monolayer MoSeTe stacked on monolayer WSeS; r2SCAN+rVV10 with HSE06 band edges; electron barrier from the lower sheet into the upper 0.533 eV
R-3m LaCuO2(01-12) on F-43m GaAs(100); r2SCAN+rVV10 with HSE06 band edges; valence offset (film less substrate) -1.69 eV; conduction offset (film less substrate) 0.822 eV